First-principles data

Within PBEsol, Al5PAsSb3 [R3m] is found to have a K0 of 61 GPa.

Ta4RuCo [I422] was studied in PET-OMat-S (machine-learned potential), where its K0 equals 210 GPa.

Within PBEsol, KLi2F3 [Immm] is found to have a K0 of 51 GPa.

Within PBEsol, PtNiCuAl3 [Amm2] is found to have a K0 of 157 GPa.

Within MACE-MPA-0 (machine-learned potential), MgSnSiO5 [Cc] is found to have a K0 of 117 GPa.

Mg2CdZn2Se5 [R3m] was studied in PBEsol, where its K0 equals 54 GPa.

Within PBEsol, Hf2Sn2O [P4/mmm] is found to have a K0 of 114 GPa.

Within GFN1-xTB (tight binding), Al8NP7 [P-4m2] is found to have a K0 of 71 GPa.

Ga7AlN5As3 [P3m1] was studied in PBEsol, where its K0 equals 116 GPa.

Within PBEsol, RuPdSi2 [P4/mmm] is found to have a K0 of 218 GPa.

LaAlIn2O6 [R-3] was studied in SevenNet-0 (machine-learned potential), where its K0 equals 123 GPa.

Within PET-MAD-S 1.6+D3(BJ) (machine-learned potential), SrMg2F6 [P-31m] is found to have a K0 of 78 GPa.

Within PBEsol, MgZn3Se4 [Pmm2] is found to have a K0 of 60 GPa.

Pb2Ge2SeSTe2 [Pm] was studied in PET-MAD-S 1.6 (machine-learned potential), where its K0 equals 20 GPa.

Au2InSn3 [P-4m2] was studied in HSE06, where its K0 equals 72 GPa.

Within rev-vdW-DF2, B3N2As [R32] is found to have a K0 of 56 GPa.